Simulation summary

Crystal, Symmetry, Case, Method, Remark, Result, measured
rhombohedral BeSiP2 (11-20), R3m, 5.4 Å film, PBEsol, -, work function 5.57 eV, -
orthorhombic Al2In3AsSb4, Imm2, -, PBE0@PBE, -, calculated band-gap energy 1.31 eV, -
monoclinic PbAu2BaO4 (0 1 0), C2/m, 9.5 Å film, revPBE, doubtful: it includes the strain energy of another functional's geometry, γ_surf 0.34 J/m², -
Co3Cu2, Immm, -, MEAM (force field), -, lowest ω_opt(Γ) (< 0 if imaginary) 107.8 1/cm, -
tetragonal NiPtCo (1 0 0), P4/nmm, 6.6 Å film, PET-OMat-S (machine-learned potential), -, γ_surf 2.22 J/m², -
RuNiGeSi, P21, -, PBEsol, -, "a-axis lattice constant 4.628 Å; lattice constant b 4.722 Å; c-axis length 4.634 Å; crystallographic density Dx 8.544 g cm⁻³; ⟨dNN⟩ 2.382 Å; ∠(a, c) of the conventional cell 90.48 deg", -
molybdenum ditelluride, -, 2D sheet, PBEsol, doubtful, a-axis lattice constant 3.394 Å, -
monoclinic Al5GaSb6, Pm, "Mg dopant on an Al site (site 2 of 5), 1 in 10", PBEsol, -, energy of substitution 0.35 eV, -
O3-type NaCrS2, R-3m, -, r2SCAN, -, largest local magnetic moment (spin contribution) 3.070 Bohr magnetons, "ordered moment 2.48 μB (for Cr, powder neutron diffraction)"
rhombohedral BiSb3Se6, R3m, -, PBE+D3(BJ), -, formation energy -0.30 eV/atom, -
CoNiGeSi, P21/m, "(010) surface, 9.7 Å film", RPBE, -, work function 4.30 eV, -
zinc-blende SiGe, F-43m, "B dopant on a Si site, 1 in 16", rev-vdW-DF2, doubtful: it includes the strain energy of another functional's geometry, energy of substitution 0.74 eV, -
tetragonal AgCuRu, I4mm, -, PBEsol, -, a-axis lattice constant 2.621 Å; c-axis length 12.05 Å, -
VNiP, F-43m, "(110) surface, 3.8 Å film", PBEsol, doubtful, electron affinity 4.62 eV, -
orthorhombic SnZnCa2 (0 1 0), Amm2, 6.5 Å film, PBE, -, work function 2.95 eV, -
rhombohedral SnPbSe2 (11-20), R-3m, 8.7 Å film, r2SCAN, -, IP 4.69 eV, -
orthorhombic CoFeB (0 1 0), Ima2, 7.5 Å film, PBEsol, -, γ_surf 3.57 J/m², -
rhombohedral yttrium orthoaluminate, R-3c, -, PBE, -, a-axis lattice constant 5.305 Å; c-axis length 12.75 Å, -
W4Mo, C2/m, "(110) surface, 12.7 Å film", MACE-MPA-0 (machine-learned potential), -, γ_surf 3.60 J/m², -
InAl3O6, R3, -, SevenNet-l3i5 (machine-learned potential), -, compression modulus 201 GPa, -
monoclinic NbBiLi2O6, C2/m, -, PBE, doubtful, directionally averaged hole effective mass (harmonic mean) 2.328 m_e, -
ullmannite nickel antimony sulfide, -, "Se dopant on a S site, 1 in 8", PBEsol, -, energy of substitution 0.24 eV, -
CsHClF, Ima2, "(010) surface, 6.9 Å film", PBEsol, -, electron affinity 1.63 eV, -
tetragonal AlBAs2, P-4m2, "neutral B vacancy, 32-atom cell, from the pure elements", PET-OMat-S (machine-learned potential), -, E_f 0.91 eV, -
tetragonal Si4C3Ge, P-4m2, "P dopant on a C site (site 2 of 2), 1 in 12", PET-OMAD-S (machine-learned potential), -, energy of substitution 1.40 eV, -
CuPt-ordered InAlP2, R3m, "(11-20) surface, 4.0 Å film", PBE0@PBE, -, IP 6.53 eV, -
monoclinic barium disulfide, C2/c, -, PBE, -, CBM effective mass 0.37 m_e, -
trigonal GaIn3Te2Se2, P3m1, -, r2SCAN+D3(BJ), -, a-axis lattice constant 4.108 Å; c-axis length 17.21 Å, -
MoSTe, -, 2D sheet, HSE06, doubtful, IP 6.26 eV, -
In4GaPAs4, I-4m2, "(100) surface, 6.3 Å film", HSE06, -, calculated band-gap energy 0.88 eV, -
orthorhombic Bi2Li9Sb, Immm, -, PBEsol, -, average volume per atom 17.9 Å³/atom, -
rhombohedral Zn3Mg2S4Se, R3m, "neutral Zn vacancy (site 3 of 3), 40-atom cell", PBEsol, -, mean outward relaxation of the nearest neighbours around the defect 0.002 Å; largest displacement magnitude among host-lattice atoms 0.087 Å, -